Formula; Symmetry; Functional; Remark; Mixing energy relative to Be3La2P4 and Be3La2As4 in the P-6m2 structure [meV/atom]
hexagonal AsBe3La2P3; P-6m2; DFT (PBE); doubtful: the cell and its end members may not have kept one structure; 0.532